Calculated properties

crystal	system	theory	remark	result
reaction Ru(cod)(CO)3* → Ru(CO)3* + cod* on Ru(0001)	cod: 1,5-cyclooctadiene	r2SCAN+rVV10//rev-vdW-DF2	the same calculation in rev-vdW-DF2 missed its lab check; a ligand is bound by another atom than usual	activation energy (E_a) relative to the adsorbed reactant state 2.21 eV
the reaction MoO2F* → MoO2* + F* on Mo(110)	-	optB88-vdW//rev-vdW-DF2	the same calculation in rev-vdW-DF2 missed its lab check	activation energy (E_a) relative to the adsorbed reactant state 0.62 eV
reaction Rh(EtCp)(chd)* → Rh(EtCp)* + chd* on Rh(111)	chd: 1,3-cyclohexadiene	optB88-vdW//rev-vdW-DF2	the same calculation in rev-vdW-DF2 missed its lab check; a much lower path may exist; DFT didn't follow the whole path	activation energy (E_a) relative to the adsorbed reactant state 2.00 eV; transition-state energy referenced to the vapour-phase reactant 0.48 eV